At the SCAN level, Th2FeReB8 (No. 38) shows a density of states within about 0.4 eV of the Fermi level of 0.203 states/eV per atom, a spin polarisation near the Fermi level of -18.01 % and a largest spin moment on one atom of 2.451 μB.

At the DFT (r2SCAN) level, a neutral N monovacancy (V_N) (site 3 of 5) in Ga4Al2N5P (No. 156) (36-atom supercell) shows a density of states within about 0.4 eV of the Fermi level of 0.099 states/eV per atom.

At the PBE0@PBE level, SnGeBi4Te8 (No. 12) shows a computed smallest direct gap of 1.182 eV.

At the DFT (LDA) level, Br substituting for Cl (next to 4 Bi, 4 Cl, 4 F and 1 Na) in NaBiF2Cl2 (P4mm) (1 in 8) shows a computed widest gap near the Fermi level of 2.398 eV and a computed gap between filled and empty levels of 2.398 eV.